Computed values

With r2SCAN+rVV10, we obtain for a single Mo adatom on monolayer h-BN under 3% of biaxial tension a nearest-neighbor B distance at the saddle point of the minimum-barrier hop of 3.01 Å, a h_TS of the easiest hop (zero at the clean surface's outermost atom) of 2.95 Å, a Bader charge at the saddle point of the lowest-barrier hop of 0.07 e and an abs(μ_spin) on the adatom (Hirshfeld, easiest-hop saddle) of 5.68 μB.